DFT-r2SCAN gives dolomite-type Mg₀.₅Cd₀.₅CO₃ a minimum carbon–oxygen bond distance d_min of 1.28 Å, a minimum magnesium–oxygen bond distance d_min of 2.08 Å and a minimum cadmium–oxygen bond distance d_min of 2.32 Å. DFT-r2SCAN gives MnPd₇Sb₂Te₂ [I4/mmm, no. 139] a minimum palladium–antimony bond distance d_min of 2.61 Å, a minimum palladium–tellurium bond distance d_min of 2.71 Å, a minimum manganese–palladium bond distance d_min of 2.78 Å and a dNN(Pd–Pd) of 2.78 Å. r²SCAN+U+rVV10 predicts that Br₆CrSc [P-31c, no. 163] has a minimum chromium–bromine bond distance d_min of 2.52 Å and a minimum scandium–bromine bond distance d_min of 2.64 Å. DFT-r2SCAN gives Hf3TiRh4 [P4/mmm] a minimum titanium–rhodium bond distance d_min of 2.69 Å and a minimum hafnium–rhodium bond distance d_min of 2.79 Å. r²SCAN+U predicts that MnNaO₄V [Cmcm, no. 63] has a minimum vanadium–oxygen bond distance d_min of 1.69 Å, a minimum manganese–oxygen bond distance d_min of 2.09 Å and a minimum sodium–oxygen bond distance d_min of 2.23 Å. DFT-r2SCAN predicts that CoPd₂Pt₈ [C2/m, no. 12] has a minimum cobalt–platinum bond distance d_min of 2.69 Å, a dNN(Pt–Pt) of 2.71 Å and a minimum palladium–platinum bond distance d_min of 2.76 Å. DFT-r2SCAN predicts that InPdTi₄ [P4/mmm, no. 123] has a minimum titanium–palladium bond distance d_min of 2.74 Å, a dNN(Ti–Ti) of 2.80 Å and a minimum titanium–indium bond distance d_min of 2.95 Å. DFT-r2SCAN predicts that InPd₂Zn [P4/mmm, no. 123] has a minimum palladium–indium bond distance d_min of 2.74 Å and a minimum palladium–zinc bond distance d_min of 2.74 Å. DFT-r2SCAN gives CoGe₂Mg₂ [C2/m, no. 12] a minimum cobalt–germanium bond distance d_min of 2.30 Å and a minimum magnesium–germanium bond distance d_min of 2.75 Å. DFT-r2SCAN predicts that LaNbO₆Ti [C2, no. 5] has a minimum titanium–oxygen bond distance d_min of 1.87 Å, a minimum niobium–oxygen bond distance d_min of 1.91 Å and a minimum lanthanum–oxygen bond distance d_min of 2.42 Å. r²SCAN+U gives FeGaO₃ (gallium ferrite) [P1, no. 1] a minimum gallium–oxygen bond distance d_min of 1.82 Å and a minimum iron–oxygen bond distance d_min of 1.88 Å. DFT-r2SCAN gives RhCu2Al4 [Cmmm] a minimum copper–aluminum bond distance d_min of 2.53 Å and a minimum rhodium–aluminum bond distance d_min of 2.53 Å.